| formula | functional | acceptor level [eV] |
|---|---|---|
| lithium-doped CuGaSe<sub>2</sub> with a dopant concentration of 10^20.7 cm⁻³, annealed at 350 °C after growth at 350 °C, an anion share of 1, a copper share of 0.6 and a hydrogen partial pressure of 10^−2 bar | r2SCAN | 0.0408 |
| SnSe, doped with 10^18.3 cm⁻³ Na, grown at 300 °C with anion share 1 | HSE (33% exact exchange) | 0.00300 |